Relaxed structures from a DFT study of interstitial Pt at the 90° Shockley partial in Si (Fd-3m)

They can include metastable forms and reference structures, such as a clean host or a free molecule. Learned potentials proposed many of the starting structures, and made any amorphous part.

The defect in the dipole's cell (PtSi576, charge +1, net moment 0.9 μB), relaxed in r2SCAN:
577
Lattice="18.8433 -18.9121 -0.0004 21.0148 18.9121 -0.0003 0 0 15.3992" pbc="T T T"
Si 16.462 -12.981 0.049
Si 23.084 -12.992 0.045
Si 18.677 -12.198 0.041
Si 25.257 -12.161 0.036
Si 11.937 -9.831 0.036
Si 14.177 -9.036 0.001
Si 9.706 -5.783 0.048
Si 26.253 9.064 0
Si 28.491 9.867 0.034
Si 15.169 12.169 0.034
Si 21.755 12.212 0.039
Si 17.347 12.991 0.041
Si 23.969 13 0.049
Si 21.011 -16.15 0.103
Si 16.563 -15.343 0.09
Si 7.474 -6.648 0.053
Si 9.696 -3.368 0.068
Si 31.774 -2.911 0.1
Si 5.068 -2.746 0.11
Si 35.364 2.768 0.104
Si 8.649 2.896 0.128
Si 4.344 3.568 0.102
Si 30.733 5.881 0.055
Si 32.98 6.687 0.054
Si 17.252 15.34 0.096
Si 23.871 15.36 0.093
Si 19.423 16.164 0.099
Si 37.952 -0.389 0.191
Si 2.484 0.405 0.194
Pt 31.622 1.436 0.205
Si 4.74 -0.391 0.262
Si 35.695 0.413 0.255
Si 9.091 0.619 0.533
Si 31.197 -0.777 0.819
Si 11.361 0.628 1.423
Si 28.948 -0.677 1.528
Si 15.744 -0.395 1.688
Si 24.68 0.403 1.696
Si 26.349 -5.955 1.845
Si 26.384 -3.626 1.808
Si 13.149 -3.47 1.823
Si 19.899 -3.539 1.825
Si 28.587 -2.961 1.803
Si 15.449 -2.739 1.817
Si 22.134 -2.735 1.815
Si 22.415 -0.387 1.754
Si 18.006 0.396 1.751
Si 18.283 2.745 1.813
Si 24.963 2.75 1.817
Si 11.777 2.909 1.782
Si 27.258 3.494 1.82
Si 13.991 3.595 1.8
Si 20.518 3.55 1.825
Si 14.054 5.933 1.84
Si 21.941 -9.85 1.918
Si 15.303 -9.823 1.931
Si 28.519 -9.801 1.864
Si 24.136 -9.05 1.907
Si 17.533 -9.046 1.918
Si 30.736 -6.794 1.862
Si 17.562 -6.684 1.875
Si 24.147 -6.711 1.866
Si 19.794 -5.897 1.866
Si 13.086 -5.849 1.88
Si 20.629 5.909 1.865
Si 27.334 5.873 1.879
Si 16.258 6.703 1.862
Si 22.862 6.702 1.875
Si 9.687 6.795 1.859
Si 16.281 9.047 1.904
Si 22.898 9.065 1.917
Si 11.904 9.803 1.864
Si 18.478 9.851 1.916
Si 25.128 9.851 1.93
Si 17.7 -16.139 2.026
Si 19.897 -15.348 2.019
Si 13.113 -12.987 1.993
Si 19.787 -12.993 1.973
Si 15.337 -12.19 1.971
Si 21.984 -12.202 1.964
Si 10.816 -9.016 1.963
Si 10.828 -6.613 1.962
Si 32.915 -5.984 1.965
Si 6.318 -5.882 1.984
Si 32.855 -3.651 2.035
Si 6.245 -3.511 2.021
Si 34.994 -2.778 2.029
Si 8.466 -2.647 2.03
Si 5.44 2.769 2.038
Si 34.261 3.562 2.048
Si 7.569 3.659 2.041
Si 7.508 5.99 1.968
Si 29.587 6.653 1.977
Si 29.607 9.053 1.965
Si 18.444 12.204 1.962
Si 25.107 12.222 1.968
Si 20.64 13.003 1.969
Si 20.535 15.359 2.017
Si 22.733 16.153 2.025
Si 1.414 -0.399 2.112
Si 39.021 0.413 2.11
Si 34.641 -0.439 2.196
Si 5.807 0.422 2.21
Si 32.084 2.685 2.191
Si 8.087 -0.31 2.393
Si 32.394 0.32 2.505
Si 12.375 -0.304 3.417
Si 28.002 0.308 3.483
Si 25.721 -0.405 3.616
Si 14.669 0.406 3.588
Si 29.635 -3.764 3.745
Si 16.55 -3.537 3.749
Si 23.188 -3.535 3.749
Si 25.408 -2.752 3.728
Si 18.812 -2.75 3.746
Si 12.025 -2.644 3.74
Si 19.082 -0.399 3.682
Si 21.338 0.408 3.684
Si 14.997 2.749 3.716
Si 28.385 2.655 3.734
Si 21.605 2.759 3.745
Si 17.218 3.539 3.74
Si 23.865 3.55 3.749
Si 10.775 3.756 3.732
Si 18.64 -9.838 3.849
Si 25.223 -9.829 3.837
Si 27.421 -9.057 3.792
Si 20.854 -9.049 3.838
Si 14.198 -6.662 3.809
Si 20.88 -6.691 3.797
Si 27.419 -6.739 3.774
Si 29.64 -6.067 3.777
Si 16.453 -5.899 3.795
Si 23.093 -5.892 3.787
Si 17.323 5.896 3.782
Si 23.969 5.913 3.795
Si 10.78 6.061 3.772
Si 12.999 6.736 3.77
Si 19.538 6.698 3.794
Si 26.223 6.682 3.811
Si 13.002 9.056 3.791
Si 19.572 9.056 3.836
Si 15.197 9.833 3.834
Si 21.785 9.852 3.846
Si 16.465 -12.981 3.904
Si 23.083 -12.993 3.895
Si 18.678 -12.197 3.893
Si 25.257 -12.162 3.887
Si 11.931 -9.839 3.887
Si 14.172 -9.042 3.852
Si 7.475 -6.646 3.904
Si 9.706 -5.782 3.899
Si 9.697 -3.368 3.918
Si 30.705 3.4 3.944
Si 30.717 5.814 3.906
Si 32.953 6.675 3.908
Si 26.255 9.063 3.851
Si 28.491 9.869 3.889
Si 15.169 12.167 3.886
Si 21.754 12.212 3.888
Si 17.344 12.996 3.893
Si 23.969 13 3.898
Si 23.871 15.36 3.942
Si 19.42 16.161 3.949
Si 21.01 -16.151 3.953
Si 16.588 -15.34 3.956
Si 31.761 -2.891 3.971
Si 5.068 -2.746 3.959
Si 37.95 -0.395 4.039
Si 2.483 0.404 4.043
Si 35.401 2.767 3.98
Si 8.649 2.896 3.977
Si 4.344 3.567 3.952
Si 17.243 15.346 3.952
Si 4.74 -0.391 4.111
Si 35.693 0.405 4.102
Si 31.311 -0.627 4.44
Si 9.092 0.619 4.382
Si 29.045 -0.63 5.318
Si 11.361 0.628 5.272
Si 15.744 -0.395 5.538
Si 28.635 -2.915 5.646
Si 22.402 -0.387 5.61
Si 18.006 0.396 5.601
Si 24.658 0.405 5.558
Si 11.776 2.909 5.632
Si 13.99 3.595 5.649
Si 28.52 -9.803 5.714
Si 30.737 -6.796 5.712
Si 17.557 -6.689 5.726
Si 24.159 -6.698 5.716
Si 13.085 -5.85 5.729
Si 19.789 -5.9 5.717
Si 26.365 -5.933 5.695
Si 26.42 -3.596 5.659
Si 13.148 -3.47 5.673
Si 19.893 -3.541 5.678
Si 15.448 -2.739 5.667
Si 22.127 -2.737 5.669
Si 18.283 2.745 5.662
Si 24.968 2.751 5.667
Si 20.518 3.549 5.673
Si 27.27 3.487 5.671
Si 14.053 5.932 5.69
Si 20.63 5.908 5.714
Si 27.337 5.868 5.731
Si 16.258 6.702 5.711
Si 22.862 6.702 5.724
Si 9.688 6.794 5.709
Si 11.904 9.801 5.715
Si 13.096 -13.01 5.837
Si 19.79 -12.991 5.824
Si 15.323 -12.204 5.82
Si 21.988 -12.198 5.814
Si 15.295 -9.833 5.781
Si 21.946 -9.844 5.768
Si 17.527 -9.052 5.768
Si 10.814 -9.018 5.812
Si 24.142 -9.041 5.757
Si 10.828 -6.614 5.812
Si 32.915 -5.985 5.815
Si 6.318 -5.881 5.833
Si 7.509 5.99 5.818
Si 29.593 6.641 5.817
Si 16.281 9.046 5.753
Si 29.609 9.045 5.813
Si 22.898 9.065 5.766
Si 18.478 9.851 5.765
Si 25.129 9.85 5.78
Si 18.443 12.205 5.812
Si 25.107 12.221 5.817
Si 20.64 13.003 5.819
Si 17.713 -16.139 5.885
Si 19.907 -15.346 5.875
Si 32.85 -3.654 5.882
Si 6.246 -3.51 5.87
Si 34.981 -2.759 5.879
Si 8.467 -2.646 5.879
Si 31.961 2.668 5.891
Si 5.442 2.768 5.887
Si 34.187 3.53 5.872
Si 7.571 3.659 5.89
Si 20.534 15.359 5.867
Si 22.733 16.153 5.874
Si 1.413 -0.4 5.961
Si 34.62 -0.412 6.048
Si 39.019 0.412 5.959
Si 5.81 0.423 6.058
Si 8.089 -0.31 6.242
Si 32.34 0.333 6.266
Si 12.374 -0.304 7.267
Si 28.04 0.315 7.299
Si 14.668 0.406 7.438
Si 19.077 -0.399 7.535
Si 25.746 -0.399 7.452
Si 21.331 0.409 7.539
Si 27.423 -9.053 7.641
Si 20.882 -6.69 7.646
Si 27.423 -6.734 7.623
Si 29.643 -6.06 7.625
Si 16.451 -5.9 7.645
Si 23.096 -5.888 7.636
Si 29.647 -3.756 7.592
Si 16.549 -3.537 7.599
Si 23.196 -3.532 7.596
Si 18.809 -2.75 7.598
Si 25.418 -2.743 7.574
Si 12.024 -2.644 7.59
Si 14.995 2.749 7.565
Si 28.397 2.659 7.589
Si 21.604 2.76 7.595
Si 17.216 3.539 7.588
Si 23.865 3.55 7.596
Si 10.775 3.756 7.583
Si 17.323 5.896 7.632
Si 23.969 5.913 7.645
Si 10.78 6.06 7.622
Si 13 6.736 7.62
Si 19.538 6.698 7.642
Si 13.003 9.055 7.641
Si 23.087 -12.991 7.745
Si 18.675 -12.199 7.741
Si 25.259 -12.159 7.736
Si 11.931 -9.843 7.735
Si 18.639 -9.839 7.698
Si 25.226 -9.826 7.687
Si 14.17 -9.044 7.701
Si 20.854 -9.048 7.687
Si 14.197 -6.663 7.659
Si 9.705 -5.783 7.748
Si 26.223 6.68 7.659
Si 19.572 9.055 7.683
Si 26.254 9.061 7.7
Si 15.199 9.831 7.683
Si 21.785 9.851 7.695
Si 28.491 9.867 7.734
Si 15.17 12.164 7.732
Si 21.755 12.211 7.737
Si 17.343 13 7.74
Si 23.97 13 7.747
Si 21.02 -16.149 7.804
Si 16.561 -15.345 7.794
Si 16.459 -12.985 7.75
Si 7.474 -6.648 7.753
Si 9.696 -3.368 7.768
Si 31.773 -2.889 7.819
Si 5.069 -2.746 7.807
Si 35.362 2.76 7.81
Si 8.649 2.896 7.828
Si 30.726 3.389 7.772
Si 4.351 3.569 7.803
Si 30.719 5.805 7.752
Si 32.951 6.67 7.754
Si 17.241 15.353 7.794
Si 23.873 15.359 7.79
Si 19.419 16.162 7.798
Si 37.949 -0.393 7.888
Si 2.492 0.406 7.887
Si 4.745 -0.391 7.958
Si 35.689 0.404 7.951
Si 31.331 -0.613 8.234
Si 9.091 0.618 8.233
Si 29.065 -0.621 9.147
Si 11.361 0.627 9.122
Si 15.742 -0.395 9.389
Si 24.675 0.404 9.4
Si 26.369 -5.928 9.543
Si 26.428 -3.589 9.505
Si 13.147 -3.47 9.523
Si 19.897 -3.54 9.526
Si 28.643 -2.905 9.489
Si 15.447 -2.739 9.517
Si 22.133 -2.736 9.517
Si 22.412 -0.387 9.456
Si 18.003 0.396 9.452
Si 18.279 2.745 9.509
Si 24.965 2.751 9.515
Si 11.777 2.909 9.482
Si 27.264 3.487 9.516
Si 13.991 3.594 9.499
Si 20.512 3.551 9.519
Si 14.054 5.932 9.541
Si 15.296 -9.833 9.63
Si 21.948 -9.842 9.617
Si 28.521 -9.801 9.564
Si 17.527 -9.051 9.617
Si 24.144 -9.038 9.606
Si 30.739 -6.794 9.56
Si 17.559 -6.689 9.575
Si 24.163 -6.695 9.565
Si 19.791 -5.899 9.566
Si 13.085 -5.85 9.579
Si 20.628 5.91 9.563
Si 27.337 5.868 9.581
Si 16.259 6.702 9.562
Si 22.861 6.703 9.573
Si 9.688 6.795 9.559
Si 16.282 9.046 9.604
Si 22.897 9.066 9.615
Si 11.905 9.803 9.564
Si 18.479 9.85 9.612
Si 25.127 9.852 9.628
Si 17.709 -16.137 9.721
Si 19.904 -15.344 9.717
Si 13.095 -13.011 9.683
Si 19.792 -12.989 9.671
Si 15.322 -12.204 9.669
Si 21.989 -12.196 9.663
Si 10.814 -9.018 9.659
Si 10.827 -6.614 9.661
Si 32.918 -5.988 9.662
Si 6.317 -5.88 9.682
Si 32.862 -3.657 9.724
Si 6.245 -3.509 9.72
Si 34.99 -2.761 9.731
Si 8.466 -2.647 9.729
Si 31.96 2.654 9.722
Si 5.443 2.769 9.739
Si 34.183 3.528 9.721
Si 7.572 3.66 9.741
Si 7.509 5.991 9.668
Si 29.592 6.643 9.659
Si 29.608 9.046 9.659
Si 18.445 12.202 9.655
Si 25.106 12.222 9.667
Si 20.642 13.001 9.667
Si 20.539 15.357 9.712
Si 22.736 16.153 9.721
Si 1.427 -0.399 9.803
Si 39.042 0.417 9.793
Si 34.627 -0.414 9.901
Si 5.807 0.422 9.91
Si 8.087 -0.31 10.093
Si 32.341 0.318 10.083
Si 12.374 -0.304 11.117
Si 28.05 0.306 11.144
Si 25.753 -0.4 11.3
Si 14.667 0.406 11.289
Si 29.645 -3.758 11.437
Si 16.549 -3.536 11.448
Si 23.199 -3.53 11.444
Si 18.81 -2.749 11.445
Si 25.422 -2.742 11.422
Si 12.024 -2.644 11.44
Si 19.081 -0.399 11.383
Si 21.336 0.408 11.385
Si 14.997 2.748 11.416
Si 28.376 2.654 11.436
Si 21.594 2.76 11.439
Si 17.218 3.54 11.44
Si 23.847 3.552 11.435
Si 10.776 3.756 11.433
Si 18.642 -9.835 11.547
Si 25.226 -9.826 11.536
Si 27.422 -9.054 11.49
Si 14.171 -9.041 11.55
Si 20.856 -9.046 11.536
Si 14.198 -6.662 11.508
Si 20.885 -6.688 11.495
Si 27.423 -6.734 11.471
Si 29.642 -6.062 11.473
Si 16.452 -5.898 11.494
Si 23.099 -5.887 11.485
Si 17.323 5.896 11.482
Si 23.966 5.914 11.493
Si 10.781 6.061 11.472
Si 13 6.737 11.47
Si 19.538 6.699 11.493
Si 26.22 6.685 11.506
Si 13.003 9.057 11.491
Si 19.571 9.057 11.534
Si 26.253 9.065 11.548
Si 15.199 9.833 11.534
Si 21.785 9.852 11.545
Si 16.576 -15.338 11.637
Si 16.466 -12.979 11.597
Si 23.085 -12.991 11.594
Si 18.68 -12.195 11.589
Si 25.258 -12.16 11.586
Si 11.931 -9.839 11.582
Si 7.474 -6.646 11.601
Si 9.706 -5.783 11.598
Si 9.695 -3.368 11.618
Si 35.385 2.769 11.649
Si 30.696 3.402 11.578
Si 30.717 5.814 11.594
Si 32.953 6.675 11.6
Si 28.49 9.87 11.58
Si 15.171 12.167 11.583
Si 21.755 12.212 11.588
Si 17.349 12.991 11.586
Si 23.969 13 11.597
Si 17.257 15.34 11.634
Si 23.871 15.36 11.641
Si 19.43 16.16 11.644
Si 21.011 -16.15 11.652
Si 31.773 -2.899 11.653
Si 5.068 -2.746 11.658
Si 37.986 -0.392 11.719
Si 2.484 0.405 11.742
Si 8.65 2.896 11.678
Si 4.345 3.568 11.652
Si 4.74 -0.391 11.811
Si 35.749 0.417 11.764
Si 31.319 -0.629 12.055
Si 9.091 0.619 12.083
Si 29.074 -0.621 13.006
Si 11.36 0.628 12.973
Si 15.744 -0.395 13.238
Si 24.677 0.4 13.248
Si 28.647 -2.905 13.338
Si 22.414 -0.388 13.305
Si 18.006 0.396 13.301
Si 11.777 2.909 13.332
Si 27.214 3.493 13.34
Si 13.991 3.595 13.35
Si 28.521 -9.8 13.413
Si 30.738 -6.789 13.41
Si 17.562 -6.683 13.424
Si 24.163 -6.695 13.415
Si 19.793 -5.896 13.415
Si 26.369 -5.927 13.392
Si 13.086 -5.849 13.428
Si 26.43 -3.589 13.354
Si 13.148 -3.47 13.372
Si 19.897 -3.539 13.374
Si 15.448 -2.739 13.367
Si 22.131 -2.736 13.364
Si 18.283 2.745 13.362
Si 24.935 2.75 13.352
Si 20.517 3.551 13.373
Si 14.054 5.933 13.39
Si 20.629 5.91 13.414
Si 27.33 5.872 13.428
Si 16.259 6.703 13.412
Si 22.861 6.702 13.423
Si 9.688 6.796 13.408
Si 11.906 9.807 13.414
Si 13.116 -12.981 13.527
Si 19.79 -12.99 13.521
Si 15.339 -12.186 13.517
Si 21.987 -12.197 13.513
Si 15.304 -9.82 13.479
Si 21.948 -9.843 13.466
Si 10.815 -9.018 13.509
Si 17.534 -9.044 13.467
Si 24.144 -9.038 13.456
Si 10.828 -6.614 13.511
Si 32.918 -5.98 13.513
Si 6.317 -5.882 13.532
Si 32.015 2.722 13.463
Si 7.509 5.991 13.517
Si 29.588 6.652 13.502
Si 16.282 9.047 13.454
Si 22.897 9.066 13.466
Si 29.606 9.053 13.505
Si 18.479 9.85 13.464
Si 25.128 9.852 13.478
Si 18.445 12.203 13.508
Si 25.106 12.222 13.517
Si 20.641 13.003 13.519
Si 17.703 -16.138 13.573
Si 19.899 -15.345 13.569
Si 32.87 -3.644 13.561
Si 6.245 -3.51 13.571
Si 35.013 -2.781 13.569
Si 8.466 -2.647 13.579
Si 5.441 2.769 13.587
Si 34.218 3.569 13.554
Si 7.57 3.66 13.59
Si 20.537 15.359 13.566
Si 22.734 16.153 13.574
Si 1.415 -0.399 13.662
Si 34.739 -0.43 13.707
Si 32.531 0.356 13.713
Si 39.023 0.414 13.656
Si 5.807 0.423 13.76
Si 8.086 -0.31 13.943
Si 12.374 -0.304 14.967
Si 28.069 0.308 15.005
Si 25.762 -0.402 15.149
Si 14.668 0.406 15.138
Si 19.082 -0.398 15.232
Si 21.338 0.409 15.234
Si 28.318 2.677 15.249
Si 27.421 -9.055 15.34
Si 20.882 -6.689 15.344
Si 27.419 -6.737 15.322
Si 29.64 -6.062 15.325
Si 16.455 -5.896 15.344
Si 23.096 -5.889 15.334
Si 29.633 -3.758 15.295
Si 16.551 -3.535 15.298
Si 23.195 -3.532 15.291
Si 18.812 -2.748 15.296
Si 25.416 -2.745 15.269
Si 12.025 -2.644 15.29
Si 14.997 2.748 15.266
Si 21.602 2.76 15.295
Si 17.218 3.539 15.29
Si 23.861 3.55 15.296
Si 30.574 3.523 15.304
Si 10.775 3.756 15.283
Si 17.324 5.896 15.332
Si 23.967 5.913 15.344
Si 10.78 6.061 15.321
Si 12.999 6.737 15.32
Si 19.538 6.699 15.343
Si 13.002 9.057 15.34
Si 18.64 -9.837 15.397
Si 25.224 -9.828 15.385
Si 20.854 -9.048 15.386
Si 14.201 -6.657 15.358
Si 26.219 6.683 15.358
Si 19.572 9.057 15.385
Si 15.198 9.834 15.383
Si 21.785 9.852 15.396
